First-principles data

- N on O's site in amorphous In-Ga-Zn oxide (In:Ga:Zn = 5:1:6), at an O site originally bonded to Zn at 1.94 Å, Zn at 1.97 Å, Zn at 2.03 Å, In at 2.10 Å: HSE06 (relaxed in HSE06) (remark: a learned potential made the glass; not checked against measurements, and a related check on crystals missed; one site in one model) defect correlation energy U_eff 0.00 eV
- gas-phase reaction BMe(NMe2)2 → B(NMe2)2 + Me: ωB97M-V//PBE0-D3(BJ) (remark: not checked against measurements) bond dissociation energy at 298 K (as an enthalpy) 429.2 kJ mol⁻¹, reaction free energy at 298 K and 1 bar 380 kJ mol⁻¹, reaction free energy at 500 K and 1 bar 346 kJ mol⁻¹, reaction free energy at 700 K and 1 bar 312 kJ mol⁻¹
- amorphous indium gallium zinc oxide with an atomic ratio of In:Ga:Zn = 4:2:3, Ga atom (bonded to 4 O; 3.86 Å from the defect) at an O vacancy (charge +2; the missing O was bonded to 3 In; nearest metals In at 2.3 Å, In at 2.4 Å, In at 2.7 Å, Ga at 3.0 Å and Zn at 3.1 Å): r2SCAN meta-GGA (remark: such values missed their lab check; a learned potential made the glass; includes a lasting rearrangement of the glass) ⁷¹Ga NMR quadrupolar coupling parameter C_Q 31.7 MHz, asymmetry parameter of the nuclear quadrupole interaction 0.39
- stack of MoS2, WS2 and WS2 (bottom to top) in AbA BcB AbA stacking, atomic planes listed from the bottom, A/B/C for anions, layers strained to share one in-plane unit cell: rev-vdW-DF2 with spin-orbit coupling (remark: not checked against measurements) valence band maximum at the Γ point with respect to the top-surface vacuum level -5.400 eV, fraction of the VBM state localized on layer 1 from the bottom 15 %, fraction of the VBM state localized on layer 2 from the bottom 63 %, fraction of the VBM state localized on layer 3 from the bottom 22 %, E_CBM(K) − E_vac (top side) -4.402 eV, projected weight of the lowest-energy conduction band state on layer 1 from the bottom 100 %
- gaseous cyclohexanone: binary-encounter-Bethe (BEB) theory on Hartree-Fock orbitals with an ωB97M-V threshold (remark: not checked against measurements) Maxwellian electron-impact ionization rate coefficient at Te = 2 eV 2.3e-16 m³/s, Maxwellian electron-impact ionization rate coefficient at Te = 3 eV 2e-15 m³/s, Maxwellian electron-impact ionization rate coefficient at Te = 5 eV 1.5e-14 m³/s, Maxwellian electron-impact ionization rate coefficient at Te = 10 eV 8.9e-14 m³/s
- reaction Co(acac)3(g) + AlH(CH3)2(g) → CoAl(s) + 11/5 CH2CCHCCH(g) + 6 CO(g) + 48/5 H2(g), acac: acetylacetonate: r2SCAN+rVV10//rev-vdW-DF2 (remark: this method missed its lab check, putting depositions too far uphill) E_elec(products) − E_elec(reactants) 20.45 eV, Gibbs free energy change at 200 °C for gaseous reactants and products each at 1 bar 7.20 eV, Gibbs free energy change at 300 °C for gaseous reactants and products each at 1 bar 4.95 eV, Gibbs free energy change at 400 °C for gaseous reactants and products each at 1 bar 2.69 eV
- the reaction O2* → 2 O* on Ir(111) precovered with 1.9 (EtCp) per nm², 1.61 nm² cell: harmonic transition-state theory on RPBE//rev-vdW-DF2 (remark: any barrier to entering the layer is left out) log10 of the reactive sticking probability at 300 °C, assuming no blocking by the layer 0.0
- surface reaction SiF2I2_ads → SiF2I_ads + I_ads on CoSi(100), Co/Si termination: harmonic transition-state theory on r2SCAN+rVV10//rev-vdW-DF2 (remark: the same calculation in rev-vdW-DF2 missed its lab check on barriers; the slab's lower magnetic state isn't used) log10 of the forward rate constant in s⁻¹ at 200 °C 11.1, log10 of the forward rate constant in s⁻¹ at 300 °C 11.4, log10 of the forward rate constant in s⁻¹ at 400 °C 11.6, log10 of the backward rate constant in site⁻¹ s⁻¹ at 300 °C and unit coverages -2.7, log10 of the reaction probability per incident gas molecule at 300 °C 0.0